First-principles data

ordered Si0.5Sn0.5 (P-6m2, No. 187) was studied in r2SCAN-L, where its calculated direct band gap equals 0.346 eV.
CdZn2S3 (cadmium zinc sulfide) (I-4m2, No. 119) (+2.25% biaxial strain in the (001) plane, other dimensions held) was studied in PBE0, where its calculated direct band gap equals 3.291 eV.
Within PBEsol+D3(BJ), CaN6 (calcium nitride) (Fddd, No. 70) is found to have a calculated direct band gap of 3.507 eV.
Mg6HfO8 (magnesium hafnium oxide) (Fm-3m, No. 225) was studied in HSE06 hybrid DFT, where its calculated direct band gap equals 6.252 eV.
Ge2SnS2Se4 (P3m1, No. 156) was studied in r2SCAN+D3(BJ)-ATM, where its calculated direct band gap equals 0.658 eV.
Within HSE06 hybrid DFT, ordered In0.25Al0.75N (P3m1, No. 156) (at 4 GPa) is found to have a calculated direct band gap of 2.650 eV.
CsNaS2 (Imm2) was studied in M05-2X, where its calculated direct band gap equals 4.763 eV.
K2TeO4 (I-42m) was studied in DFT-LDA, where its calculated direct band gap equals 3.071 eV.
Within r2SCAN+D3(BJ)-ATM, NOClF4 (I4cm, No. 108) is found to have a calculated direct band gap of 2.329 eV.
NaLiO2 (P-6m2) was studied in BEEF-vdW, where its calculated direct band gap equals 2.116 eV.
ordered In0.5GaAl0.5O3 (R-3, No. 148) (+1.5% biaxial strain in the (0001) plane, other dimensions held) was studied in DD-RSH-CAM, where its calculated direct band gap equals 5.740 eV.
Within optB88-vdW, Pb4Se3S (Cm) (on the lattice of Sn4Se3S) is found to have a calculated direct band gap of 1.214 eV.